Compound & Symmetry & System & Functional & Remark & Result \\
\hline
BaCo(CO3)2 & P-1 & - & r²SCAN+U & - & E_above_hull 26 meV atom⁻¹; D$_{calc}$ 4.22 g/cc \\
KTaB2O6 & Pmn21 & holes & HSE06+SOC & - & S (600 K, doping 1e+18 cm⁻³) 767 μV K⁻¹; S (600 K, doping 1e+19 cm⁻³) 568 μV K⁻¹; S (600 K, doping 1e+20 cm⁻³) 370 μV K⁻¹; S (600 K, doping 1e+21 cm⁻³) 170 μV K⁻¹ \\
orthorhombic HoCuS$_2$ & Pnma & - & r2SCAN & - & specific heat at constant volume at 298 K 0.317 J g⁻¹ K⁻¹ \\
tetragonal LaTaO$_4$ & I4$_1$/a & hole transport & r²SCAN+SOC & - & highest power factor normalised by the relaxation time at room temperature 25 ×10¹⁰ W/(m K² s); highest power factor normalised by the relaxation time at 600 K 29 ×10¹⁰ W/(m K² s); highest power factor normalised by the relaxation time at 900 K 29 ×10¹⁰ W/(m K² s) \\
Mg3Te2Se & Cc & holes & r²SCAN+SOC & - & S (900 K, doping 1e+18 cm⁻³) 728 μV K⁻¹; S (900 K, doping 1e+19 cm⁻³) 530 μV K⁻¹; S (900 K, doping 1e+20 cm⁻³) 333 μV K⁻¹; S (900 K, doping 1e+21 cm⁻³) 144 μV K⁻¹ \\
monoclinic ScIrO$_4$ & P2$_1$/c & - & HSE06 & - & high-frequency dielectric constant ε$_∞$ 10.5; refractive index (RI) 3.24; birefringence Δn 0.772; reflectance in the transparent region below the gap 0.279; α$_e$ 12.2 Å³ per formula unit \\
tetragonal SiSe$_2$ & I-42d & - & r²SCAN and r²SCAN+rVV10 & signs depend on the cell's orientation & electronic contribution to the Pockels coefficient r$_{41}$ -2.63 pm/V; electronic contribution to the Pockels coefficient r$_{63}$ -2.67 pm/V \\
KFe2Mo2O10H3 & C2/m & - & HSE06 & - & high-frequency dielectric constant ε$_∞$ 3.28; refractive index (RI) 1.81; birefringence Δn 0.103; reflectance in the transparent region below the gap 0.083; α$_e$ 23.0 Å³ per formula unit \\